Simulation summary

With r2SCAN, we obtain for Zn2AgHf in Fm-3m a second-order elastic constant C44 of 59.67 GPa, a ν_VRH of 0.348, a polycrystalline longitudinal sound velocity of 4.019 km/s, a vt (polycrystal) of 1.939 km/s and a Debye temperature ΘD from the average sound velocity of 255.8 K. With PET-OMat-S (machine-learned potential), we obtain for Cu8Sn in I4/mmm a second-order elastic constant C44 of 60.93 GPa, a ν_VRH of 0.359, a polycrystalline longitudinal sound velocity of 4.465 km/s, a vt (polycrystal) of 2.091 km/s and a Debye temperature ΘD from the average sound velocity of 298.2 K.